Calculated properties

Task: estimate the PBEsol at r2SCAN's lattice result for B on Al's site next to interstitial H in wurtzite AlN in P63mc (charge -1, Cs symmetry, local vibrational mode: the 2nd highest of 5, a bend or wag of H across its bond to B).
Answer: harmonic wavenumber 1622 cm-1